Relaxed structures from a DFT study of a free-standing 0.8 nm thick (10-10) film of Pd2Al3 (P-3m1); 7 atomic layers, both faces Al-terminated

They can include metastable forms, forms that only their symmetry keeps from distorting, and reference structures, such as a clean host or a free molecule. Many lattices were held, and may come from another functional.

A film (7 Al and 4 Pd atoms), relaxed in PBEsol:
11
Lattice="4.2184 0 0 0 5.1589 0 0 0 22.3" pbc="T T F"
Al 0 0.485 7.553
Pd 2.109 0.772 8.673
Al 2.109 3.284 8.826
Pd 0 4.344 9.874
Al 0 1.807 10.029
Al 2.109 0 11.15
Al 0 3.352 12.271
Pd 0 0.815 12.426
Al 2.109 1.875 13.474
Pd 2.109 4.387 13.627
Al 0 4.674 14.747

A film (7 Al and 4 Pd atoms), relaxed in r2SCAN:
11
Lattice="4.2184 0 0 0 5.1589 0 0 0 22.3" pbc="T T F"
Al 0 0.474 7.548
Pd 2.109 0.767 8.65
Al 2.109 3.277 8.829
Pd 0 4.333 9.88
Al 0 1.804 10.022
Al 2.109 0 11.15
Al 0 3.355 12.278
Pd 0 0.826 12.42
Al 2.109 1.882 13.471
Pd 2.109 4.392 13.65
Al 0 4.685 14.752
